Simulation summary

Calculations on Si: silicon with 1 C and 4 O added, structure acd85e with PBEsol yield a relative energy (starting structure = 0) of -0.47 eV.